Computed values

Compound & Theory & Ground-state charge for electron chemical potential at midgap [e] & Upper limit of the stable charge-state range [e] & Minimum stable charge state [e] \\
\hline
substitutional Re–S vacancy complex, with Re at the Mo site, in freestanding monolayer 2H-MoS2 & HSE06 hybrid DFT & 0.00 & 1 & -1 \\